First-principles data

Task: estimate the RPBE//rev-vdW-DF2 result for the reaction SiH3N(CH3)2* → N(CH3)2* + SiH3* on Si-terminated Mo3Si(110) precovered with 3.0 CO per nm² (1.35 nm² of surface per periodic cell).
Answer: activation barrier relative to the adsorbed reactant 1.60 eV, energy of the activated complex relative to the reactant in the gas phase 0.57 eV and transition-state energy relative to that on the clean surface, both referenced to the gas phase 0.08 eV

Task: estimate the optB88-vdW//rev-vdW-DF2 result for the reaction SiHCl3* → SiHCl2* + Cl* on Si-terminated tetragonal MoSi2(112) precovered with 8.1 Cl per nm² (1.24 nm² cell) (remark: the same calculation in rev-vdW-DF2 missed its lab check on clean surfaces' barriers; the surface itself rearranges; the layer has a lower arrangement that the search missed; the layer rearranges into a higher form than its reference, and a lower one may exist; may include a further rebuilding of the surface).
Answer: activation barrier relative to the adsorbed reactant 2.78 eV

Q: What does RPBE//rev-vdW-DF2 give for the reaction Ni(EtCp)2* → Ni(cyclo[C(CHCH3)CHCHCHCH])(EtCp)* + H* on Al/Ni-terminated NiAl(110) precovered with 7.3 CH3 per nm² (1.64 nm² cell) (remark: the reactant is unbound in this method, so this means little)?
A: The activation barrier relative to the adsorbed reactant is 1.85 eV.

Task: estimate the rev-vdW-DF2 result for the elementary step AlH(CH3)* → AlH* + CH3* over Al/Cu-terminated η2-CuAl(001) with lattice axes ordered b < c < a (remark: this method missed its lab check; the barrier may be too low, as DFT didn't follow the whole path).
Answer: activation barrier relative to the adsorbed reactant 0.76 eV